{"formula": "MnFe₄CoRh₂", "sg": "#99", "case": "compare: elements", "xc": "PBEsol", "PBEsol equilibrium volume [A^3/atom]": 12.09, "PBEsol formation energy [eV per atom]": 0.044, "maximum local magnetic moment (PBEsol) [μ_B]": 3.04}
{"formula": "Mg₂HfN₂", "sg": "#164", "case": "compare: mixture", "xc": "PBEsol", "PBEsol equilibrium volume [A^3/atom]": 13.28, "PBEsol formation energy [eV per atom]": -1.160}